Simulation summary

Compound & Space group & Case & Method & Result \\
\hline
Mn$_{3}$Pd & P$\bar{4}$m2, No. 115 & - & r²SCAN & gain of a non-collinear order over the lowest collinear one 10.0 meV per magnetic atom; gain of a non-collinear order with the crystal held 14.4 meV per magnetic atom; gain of a non-coplanar order over the lowest flat or collinear one 0.0 meV per magnetic atom; gain of the lowest order found, collinear or not, over the try's own 31.2 meV per magnetic atom; angle between the nearest spins that lie on no one line 135 °; net moment per magnetic atom with spins free to turn 0.00 μB \\
CaCuSF & P4/nmm, No. 129 & - & r²SCAN & energy of formation -2.3 eV per atom \\
Sr2ScO3Cl & P4/nmm & compare: mixture & RPBE against the same mixture relaxed again & energy in RPBE above the mixture of its competing phases -26 meV per atom \\
LiPN$_{2}$ & P4$_{1}$2$_{1}$2, No. 92 & - & r²SCAN & shear modulus 109 GPa; Young's modulus 260 GPa \\
Li6Mn2ON2S & Pc & - & PBE0 & theoretical band gap 2.7 eV \\
Sc$_{3}$SiS$_{2}$ & Immm, No. 71 & - & r²SCAN & volume 19 Å³ per atom \\
YMo$_{5}$ & P4/mmm, No. 123 & - & r²SCAN & theoretical band gap 0.0 eV \\
Zn$_{2}$Co$_{3}$IrS$_{8}$ & P$\bar{4}$3m, No. 215 & - & HSE06 & theoretical band gap 1.7 eV \\
BaNiAlSi$_{2}$ & P4/nmm, No. 129 & - & r²SCAN & net moment 0.0 μB per atom \\
Zr$_{2}$Os$_{3}$Zn & P6$_{3}$/mmc, No. 194 & (10$\bar{1}$1) facet & r²SCAN & surface energy 2.4 J/m² \\
ordered ScSn$_{0.5}$Ge$_{0.5}$ & Imma, No. 74 & - & r²SCAN & net moment 0.0 μB per atom \\
NiIr$_{2}$O$_{5}$ & Cm, No. 8 & - & r2SCAN+U & theoretical band gap 0.0 eV \\
MgNiAl5 & I4/mmm & - & r²SCAN & net moment 0.0 μB per atom \\
Ra$_{2}$BaIrO$_{6}$ & I4/m, No. 87 & - & HSE06 & theoretical least direct gap 1.93 eV \\
Fe2SBr2 & Cmc21 & - & r2SCAN+rVV10 & density 4.18 g/cm³; energy above competing phases 63 meV/atom; cohesive energy 3.75 eV/atom \\
AcNbO$_{4}$ & I4$_{1}$/a, No. 88 & - & r²SCAN & volume 15 Å³ per atom \\
Rh$_{3}$CuAl$_{4}$ & P4/mmm, No. 123 & - & r²SCAN & energy of formation -0.9 eV per atom \\
Ag$_{7}$Mg$_{7}$Fe$_{3}$AlO$_{3}$F$_{27}$ & P3, No. 143 & - & r²SCAN & magnetisation with spins free to turn 0.00 T; lead of the lowest order, collinear or not, over parallel spins 334 meV per magnetic atom \\
Sr$_{2}$Co$_{2}$ScN$_{3}$ & C2/m, No. 12 & - & r²SCAN & largest atomic moment 1.73 μB; magnetisation 0.00 T; size of the spin polarisation at Fermi level 0.00 %; lead of parallel spins over the best other order -254.5 meV per magnetic atom \\
Al$_{3}$CO$_{2}$ & P321, No. 150 & - & r2SCAN+rVV10 & theoretical band gap 1.6 eV \\
LiV$_{2}$O$_{4}$ spinel & - & - & r²SCAN & shear modulus 68 GPa; Young's modulus 179 GPa \\
LiFeCo$_{2}$ & P4/mmm, No. 123 & - & r²SCAN & net moment 1.5 μB per atom \\
Sr$_{2}$MgGe$_{2}$O$_{7}$ melilite & - & - & r²SCAN & net moment 0.0 μB per atom \\
Cr$_{4}$BO$_{8}$ & Pnma, No. 62 & - & r2SCAN+U & density 4.78 g/cm³; energy above competing phases 10 meV/atom; states at Fermi level 0.29 per eV per atom \\